Simulation summary

r2SCAN gives Ba2HgO2Cl2 (C2/m) a unit-cell edge length a of 11.99 angstrom, a lattice parameter b of 4.212 angstrom, a length of lattice vector c of 8.045 angstrom, a density of 5.509 g/cm³, an average nearest-neighbor distance of 2.541 angstrom and an angle between the a and c axes of the conventional cell of 120.9 °.
r²SCAN-L predicts that Sr2Ge3Al (P-6m2) (remark: doubtful) has an electronic density of states near the Fermi level (within about 0.2 eV) of 0.430 states/eV per atom.
PBEsol predicts that TeSe2 (P41212) (remark: without LO-TO splitting) has a highest optical phonon frequency at Γ of 201 1/cm.
PBEsol+D3 gives Mg2CuAlSe4 (I-42m) an average electron effective mass of 0.15 m0.
LDA gives Mg5Zn (R32) an electronic density of states near the Fermi level (within about 0.2 eV) of 0.316 states/eV per atom.
WC gives TiCuAl4 (P4/mmm) an electronic density of states near the Fermi level (within about 0.2 eV) of 0.641 states/eV per atom.
PBEsol gives NbZrGe2As2 (P4mm) (in the unit cell of HfZrGe2As2) (remark: without LO-TO splitting) a highest optical phonon frequency at Γ of 245 1/cm.
PET-MAD-S 1.6+D3(BJ) (machine-learned potential) gives ordered SrS0.25Se0.75 (Pmmm) an incompressibility of 48 GPa.
r2SCAN gives InSb2 (P-3m1) a formation energy from the elements of 0.0 eV atom⁻¹.
PBEsol+D3 gives Al3PAs2 (Cmc21) a calculated smallest direct gap of 1.929 eV.
DD-r²SCANH gives Zn5SSe3Te (R3m) a calculated band gap of 1.7 eV.
PET-OMat-S (machine-learned potential) gives La8AgAuAl2 (I4/mmm) (remark: doubtful: the cells may differ in a second way, such as a distortion that only some of them made, so their differences needn't come from the stated change) a maximum zone-centre phonon frequency ω_max of the modelled cell of 212.5 1/cm.
HSE06 gives Ca2SnO4 (Cmce) a density of 4.606 g/cm³, an average nearest-neighbor distance of 2.092 angstrom, a unit-cell edge length a of 5.619 angstrom, a lattice parameter b of 11.77 angstrom, a length of lattice vector c of 5.732 angstrom and an average distance from the Ca site to its 8 nearest neighbors of 2.632 angstrom.
PBEsol gives CaRu3B2 (P6/mmm) a stiffness matrix element C33 of 367.5 GPa, a stiffness matrix element C44 of 126.4 GPa, a free-carrier plasma energy averaged over all directions of 4.979 eV, a basal-plane Drude plasma energy ħω_p of 3.877 eV, an intraband plasma frequency ωp (E ∥ c) of 6.656 eV and an orientation-averaged ρλ product of 7.304 10⁻¹⁶ Ω m².
PBEsol gives Mg2Sc6O (Fm-3m) (remark: without LO-TO splitting) a highest optical phonon frequency at Γ of 382 1/cm.
MACE-MPA-0 (machine-learned potential) gives CoSn2 (Fm-3m) ((001) biaxial strain, ε = +1%) a strain energy of 2.154 meV atom⁻¹ and an average in-plane normal stress (+ tensile, − compressive) of 1.728 GPa.